Na3NbSe4 (I-43m), neutral Na vacancy, 32-atom cell, from the pure elements / SevenNet-l3i5+D3(BJ) (machine-learned potential) / E_f: 2.10 eV
trigonal Ca2H3Br(10-10) (P-3m1, trigonal), 10.0 Å thick film / BLYP (remark: doubtful: it includes the strain energy of another functional's geometry) / surface energy: 0.70 J m⁻²
tetragonal K2SCl4Br2 (I4/m, tetragonal) / HSE06 / volume: 28.5 Å3/atom
orthorhombic InGaPAs(010) (Pmm2, orthorhombic), 10.2 Å thick film / HISS / calculated energy band gap: 1.46 eV
GeS (Amm2) / LDA / DOS near EF (about ±0.4 eV): 0.083 states/eV per atom
tetragonal Na2H4AlO4Cl (P4/nmm, tetragonal), N_O, 1 out of 16 / HSE06 (remark: doubtful) / calculated widest gap in the density of states around EF: 3.583 eV
Cs2SrPb2Se4 (C2/m), (010) surface, 8.6 Å film / HSE06 / calculated smallest direct gap: 2.527 eV
orthorhombic Ti4TaNbP2 (Amm2, orthorhombic) / r2SCAN / volume: 15.5 Å3/atom
TaW3Se8 (Imm2), neutral Ta-on-W antisite (site 2 of 2), 24-atom cell, from the pure elements / MACE-MPA-0 (machine-learned potential) (remark: doubtful: it includes the strain energy of another functional's geometry) / E_f: -0.71 eV
cubic Ta2WMo (Fm-3m, cubic), V_W×, 32-atom supercell, referenced to the pure elements / PBEsol / E_f: 3.40 eV
tetragonal FeCo4Sb4 (I4/m, tetragonal) / PBEsol / density: 8.610 g/cc / average distance from each atom to its closest neighbor: 2.499 Å / unit cell dimension a: 9.258 Å / lattice parameter c: 3.504 Å / mean separation ⟨d⟩ between iron and its 9 closest neighbors: 2.525 Å / mean separation ⟨d⟩ between cobalt and its 9 closest neighbors: 2.547 Å
tetragonal In4AlSb5(100) (I-4m2, tetragonal), 6.9 Å thick film / r2SCAN / calculated energy band gap: 0.37 eV
monoclinic Ag2Sn2Si3GeTe8 (C2/m, monoclinic) / SevenNet-l3i5 (machine-learned potential) / E_form: 0.02 eV atom⁻¹
MnFe2Co2 (P3m1) / PET-OMat-S (machine-learned potential) / polycrystalline shear modulus in the Voigt-Reuss-Hill approximation: 118.9 GPa / Young's modulus (Voigt–Reuss–Hill average): 230.2 GPa / elastic stiffness coefficient c11: 241.2 GPa / elastic stiffness coefficient c12: -9.10 GPa / elastic stiffness coefficient c13: -24.37 GPa / elastic stiffness coefficient c33: 283.2 GPa
monoclinic Sc3AsTe2 (C2/c, monoclinic), Te_Sc× (site 2 of 2), 36-atom host supercell / TM / DOS near EF (about ±0.4 eV): 0.477 states/eV per atom
NaCl-type gallium telluride, Pt_Ga, 1 out of 27 / LDA (remark: doubtful) / energy of substitution: -0.80 eV
monoclinic BaSr2Zn (C2/m, monoclinic), In_Zn, 1 out of 8 / HSEsol / DOS near EF (about ±0.4 eV): 0.824 states/eV per atom
InBiO2, slab cut parallel to the (10-10) plane, thickness: approx. 9 Å, indexing: ordered cell / r2SCAN / DOS near EF (about ±0.2 eV): 0.156 states/eV per atom
monoclinic LaNb2O6(110) (C2/m, monoclinic), 3.7 Å thick film / r2SCAN / surface energy: 0.83 J m⁻²
In7P2Sb5 (Cm) / HISS / calculated E_LUMO − E_HOMO: 0.058 eV
triclinic Hf3Zr2C3N2 (P1, triclinic), V_Hf× (site 3 of 3), 30-atom supercell, referenced to the pure elements / HSE06 (remark: doubtful: it includes the strain energy of another functional's geometry) / E_f: 8.59 eV
Rb2CuTaSe4 (Fddd), (010) surface, 10.4 Å film / PBEsol / valence band maximum below the vacuum level: 4.45 eV
tetragonal MgMnPd6 (I4mm, tetragonal) / PBEsol / unit cell dimension a: 3.886 Å / lattice parameter c: 15.49 Å / density: 10.20 g/cc / average distance from each atom to its closest neighbor: 2.718 Å / minimum interatomic distance: 2.702 Å
tetragonal TiTaCo2Al4 (P4mm, tetragonal) / HSE06 / DOS near EF (about ±0.4 eV): 0.412 states/eV per atom